optB88-vdW//rev-vdW-DF2 run on elementary step CH3CO* + * → CH3C* + O* on Mo(111) (remark: not checked against measurements) finished: reaction energy (each species adsorbed separately) = -1.26 eV
r2SCAN+rVV10//rev-vdW-DF2 run on the reaction CCHC(C)CHCHCC* → CCHCHC(C)CHC* + C* on Ru(0001) (remark: not checked against measurements) finished: reaction energy (each species adsorbed separately) = -0.67 eV